Simulation summary

When the reaction GaCl3(g) → GaCl2* + Cl* (dissociative adsorption) at the two atoms of one dimer (bare Ge and bare Ge) on otherwise Cl-passivated Ge(001)-2×1 surface (2.56 nm² cell) is calculated with RPBE//r2SCAN+rVV10 (remark: not checked against measurements), the reaction energy relative to the separated reactants is -0.54 eV.
When Mo(CO)6 adsorbed on non-crystalline SiO2 after drying, with strained, exposed Si atoms and 1.4 free OH per square nanometre (coverage 0.69 per nm², intact) is calculated with r2SCAN+rVV10 (remark: one small patch, and a learned potential made the glass; the surface is metastable, as it has a lower form), the Bader net charge on the adsorbed molecule or its fragments is -0.01 e and the shift in the local vacuum level above the surface upon adsorption is 0.06 eV.